Calculated properties

Within HLE17, a freestanding sheet of NbSe2Cl2 (uniaxial ΔL/L_0 = -2% along the in-plane direction orthogonal to a shortest lattice vector) is found to have a CBM depth below vacuum of 5.41 eV.